First-principles data

Within DFT (r2SCAN), a (101)-oriented surface of AgCu$_9$ (P4/mmm) (7.7 Å slab) is found to have a specific surface energy of 1.65 J m⁻².